First-principles data

Task: estimate the r2SCAN result for a neutral Mn antisite on the W site in cubic WCrMn4 [F-43m] (relative to the pure elements, supercell of 24 atoms) (remark: doubtful: the cells may differ in a second way, such as a distortion that only some of them made, so their differences needn't come from the stated change).
Answer: E_form -1.28 eV

Q: What does PBEsol give for a neutral Au antisite on the Ag site in rhombohedral Au4AgZn2Al [R-3m] (relative to the pure elements, supercell of 32 atoms)?
A: The E_form is 0.08 eV.

Q: What does PBEsol give for a neutral Ti vacancy defect in tetragonal Hf2TiSi2 [P4/mbm] (relative to the pure elements, supercell of 30 atoms)?
A: The E_form is 3.23 eV.

Q: What does HSE06+D3(BJ) give for a neutral Zr antisite on the S site (site 1 of 2) in monoclinic ZrS2I2 [C2/m] (relative to the pure elements, supercell of 30 atoms) (remark: doubtful: it includes the strain energy of another functional's geometry)?
A: The E_form is 1.35 eV.